Simulation summary

BaSnTeO₆ (space group P312, No. 149) | DFT (PBE) | average volume per atom: 16.4 Å³/atom